Simulation summary

DFT (LDA) run on hexagonal dinickel germanide (P6̄2m), neutral vacancy on the germanium sublattice (site 1 of 2), 27-atom cell finished: D(E) averaged from about 0.4 eV below to about 0.4 eV above EF = 0.744 states/eV per atom
PET-OMAD-S (machine-learned potential) run on Mg8RuRh3Ir2Au2 (Pm) finished: G_VRH = 62.00 GPa, E_VRH = 159.3 GPa, maximum phonon frequency at Γ (simulation cell) = 341.2 cm-1, mixing energy relative to Mg₄Rh₂IrAu and Mg₄Ru₂IrAu in the R3̄m structure = -2.676 meV/atom, isotropic Poisson ratio (VRH) = 0.285, vL (polycrystal) = 4.650 km s⁻¹
DFT-r2SCAN run on wolframite-type zinc tungstate, cadmium substitutional on zinc, 1 in 4 finished: unit-cell parameter a = 4.750 Å, length of lattice vector b = 5.791 Å, lattice constant c = 4.957 Å, average distance from the impurity site to the 6 nearest atoms = 2.236 Å, atomic volume change ΔΩ/Ω0 = 3.717 %
DFT-HSE06 run on tetragonal Ga₄N₃P (I4̄2m), carbon substitutional on nitrogen (site 2 of 2), 8.33% C finished: calculated occupied-unoccupied gap = 0.000 eV, net spin magnetization integrated over the cell = 1 μB, largest atomic spin magnetic moment = 0.321 μB
HISS run on tetragonal V₅W₂Cr(100) (I4/mmm), 8.5 Å film finished: D(E) averaged from about 0.2 eV below to about 0.2 eV above EF = 0.813 states/eV per atom
rVV10 run on NiCl2 (P63mc), Te substituting for Cl (site 2 of 2), 1 in 16 finished: energy of substitution = 2.04 eV
r2SCAN+SOC run on CdHgS2 (I-42d), (110) surface, 6.2 Å film (remark: doubtful: it includes the strain energy of another functional's geometry) finished: γ_surf = 0.38 J/m²
rev-vdW-DF2 run on monoclinic TaNbSn₃S₇Se₃ (Cm) finished: mixing energy relative to Nb₂Sn₃S₇Se₃ and Ta₂Sn₃S₇Se₃ in the Cm structure = -1.068 meV/atom